DFT results

Compound; Space group; Method; Shear modulus [GPa]; E [GPa]
monoclinic Ge1 Sn1 Te2; Cm; r2SCAN meta-GGA; 21; 50
cubic B1 N3 Zr4; Pm-3m; r2SCAN meta-GGA; 160; 390